r2SCAN+D3(BJ) predicts that TiZrHf$_2$N$_4$Br$_4$ (Fmm2) has a formation enthalpy of -1.97 eV atom⁻¹.
HSE06@PBE predicts that MgCd$_2$S$_3$ (P3m1) has a theoretical energy band gap of 2.55 eV.
r2SCAN meta-GGA gives TiHf$_2$C$_3$ (Immm) an average DOS within approximately ±0.2 eV of the Fermi level of 0.124 states/eV per atom.
GGA-PBEsol gives the (110) surface of CoTi (Pm-3m) (12.5 Å film) (remark: doubtful) a γ$_{surf}$ of 1.92 J/m2.
HSE06@PBE gives a sheet of ordered GaTe$_{0.25}$Se$_{0.75}$ a theoretical energy band gap of 2.45 eV.
GGA-PBE predicts that a (001) slab of CuSr$_2$O$_4$ (I4/mmm) (18.6 Å thick film) has a nearest-neighbor distance averaged over all atoms of 2.117 angstrom, a vertical distance between the film's topmost and bottommost nuclei of 16.30 angstrom and a min. internuclear distance of 1.946 angstrom.
GGA-PBE gives a (100) slab of AgCo$_3$ (I4/mmm) (3.7 Å thick film) an average DOS within approximately ±0.2 eV of the Fermi level of 1.117 states/eV per atom, a spin polarization near E$_F$ of -65.17 % and a largest local magnetic moment (spin contribution) of 1.819 Bohr magnetons.
PW91 predicts that a (111) slab of Cu$_3$Co (Pm-3m) (4.1 Å thick film) has an average DOS within approximately ±0.2 eV of the Fermi level of 1.113 states/eV per atom, a spin polarization near E$_F$ of -70.38 % and a largest local magnetic moment (spin contribution) of 1.583 Bohr magnetons.
rev-vdW-DF2 predicts that In4Sb3N (P-43m) has an average DOS within approximately ±0.4 eV of the Fermi level of 0.442 states/eV per atom.
GGA-PBEsol predicts that Al-site Zn in ordered AlSb$_{0.75}$As$_{0.25}$ (P-43m) (1/16 substitution) has a lattice parameter a of 6.037 angstrom, an average distance from the impurity site to the 4 nearest atoms of 2.575 angstrom and a per-atom volume change ΔV/V$_0$ of -0.454 %.
revPBE+D3(BJ) gives Te substituting for I in KI (Pm-3m) (1 in 16) a theoretical max. energy gap near E$_F$ of 3.145 eV and a theoretical electronic gap between occupied and empty levels of 0.000 eV. When undoped KI (rocksalt, Fm-3m) is measured, the band gap is 6.3 eV (80 K, direct, Γ15(3/2)-Γ1 interband threshold, optical absorption).
r2SCAN meta-GGA gives Ca6SnGeO2 (P4/mmm) (remark: doubtful: it includes the strain energy of another functional's geometry) a formation enthalpy of -1.77 eV atom⁻¹.